Simulation summary

| formula | space group | system | functional | remark | result | expt. |
|---|---|---|---|---|---|---|
| AlNbO$_4$ | Pnc2 | +1.6% uniaxial strain along [100] | GGA-PBEsol | - | mean atomic volume 10.1 Å^3/atom | - |
| Ag3TaS2Te2 | C2 | - | GGA-PBEsol | - | calculated smallest direct gap 0.643 eV | - |
| PbIn$_4$P$_4$Se | R3m | - | HSE06 | - | mean atomic volume 28.0 Å^3/atom | - |
| Fe$_5$MoGe$_2$ | P$\bar{4}$m2 | - | r²SCAN | - | mass density 8.284 g cm⁻³; average nearest-neighbour interatomic distance 2.415 Å; a-axis length 4.654 Å; lattice parameter c 4.817 Å; mean separation ⟨d⟩ between iron and its 14 closest neighbors 2.736 Å; mean separation ⟨d⟩ between molybdenum and its 14 closest neighbors 2.739 Å | - |
| ordered Hf$_{0.5}$Zr$_{0.5}$O$_2$ | P$\bar{4}$m2 | - | vdW-DF3-opt2 | - | calculated bandgap 4.25 eV | - |
| B20 MnSi | P2$_1$3 | +2.25% biaxial strain in the (001) plane, other dimensions held | LDA | - | net spin moment 0.91 Bohr magnetons per atom | unstrained MnSi (P213): saturation moment per atom 0.2 μB (below Curie temperature) |
| Ti4MoCu3 | P4/mmm | - | EAM (force field) | - | elastic stiffness c44 82.93 GPa; polycrystalline Poisson's ratio ν (Hill average) 0.325; longitudinal wave velocity of the polycrystalline aggregate 5.395 km s⁻¹; S-wave velocity of the polycrystalline material 2.746 km s⁻¹; θ$_D$^el 369.6 K | - |
| ScHfMo$_4$ | F$\bar{4}$3m | at 10 GPa | TM | - | mean density of states in a window of roughly ±0.2 eV centred on E$_F$ 0.709 states/eV per atom | - |
| ZnSbP | I2$_1$2$_1$2$_1$ | on the lattice of ZnAsP | LDA | - | lowest zone-center optical phonon frequency (negative if imaginary) 57.29 cm^-1 | - |
| ordered ZnS$_{0.5}$Te$_{0.5}$ | P3m1 | - | GGA-PBEsol | - | mean atomic volume 23.5 Å^3/atom | - |
| Cd$_2$HgZn$_3$O$_6$ | P3m1 | on the lattice of Mg2HgZn3O6 | r²SCAN | - | calculated bandgap 0.00 eV | - |
| Li$_2$TiF$_6$ | P$\bar{3}$1m | - | GW (G0W0 from HSE06) | - | calculated bandgap 9.55 eV | - |
| PtTe$_3$ | P4/mmm | - | MS-PBEl | doubtful | mean carrier speed at the Fermi energy 10.08 10⁵ m/s | - |
| Ag$_2$ZnCl$_4$ | I$\bar{4}$2m | - | GGA-PBEsol | - | θ$_D$^el 104.5 K | - |
| Ag$_2$InAlS$_2$Se$_2$ | C2 | - | M06-2X | - | calculated smallest direct gap 4.549 eV | - |
| Ta$_5$Sn | Cmmm | - | OFR2 | - | formation energy -0.03 eV per atom | - |
| Al$_2$Ga$_2$SiO$_8$ | C2/m | - | HSEsol | doubtful: it includes the strain energy of another functional's geometry | mixing energy relative to Al$_4$SiO$_8$ and Ga$_4$SiO$_8$ in the C2/m structure -13.88 meV per atom | - |
| TiTa2W3 | P-3m1 | - | HSE06 | doubtful: it includes the strain energy of another functional's geometry | formation energy -0.02 eV per atom | - |
| Si$_3$C | P3m1 | at 20 GPa | r²SCAN | doubtful: the cell's symmetry or starting geometry may have kept it from a lower structure | mean density of states in a window of roughly ±0.2 eV centred on E$_F$ 0.283 states/eV per atom; mean carrier speed at the Fermi energy 9.380 10⁵ m/s; directionally averaged bare plasma frequency 8.406 eV; Drude plasma frequency for light polarized in the basal plane 8.912 eV; intraband plasma frequency ω$_p$ (E ∥ c) 7.289 eV; direction-averaged ρλ 8.112 10⁻¹⁶ Ω m² | - |
| ZnGaSbTe | R3m | - | HSE06 | - | calculated bandgap 1.23 eV | - |
| InGa$_2$AlAs$_4$ | Amm2 | -1% uniaxial strain along [100] | HSE06 | - | mean atomic volume 24.1 Å^3/atom | - |
| NaScSeTe | R3m | - | revPBE0 | - | calculated bandgap 2.33 eV | - |
| Nb$_3$S$_5$Se | P3m1 | - | r2SCAN+rVV10 | - | mean density of states in a window of roughly ±0.2 eV centred on E$_F$ 0.924 states/eV per atom | - |
| C2F4 | P21/c | - | LDA | without LO-TO splitting | highest-frequency Γ mode without LO–TO splitting 1893 cm^-1 | - |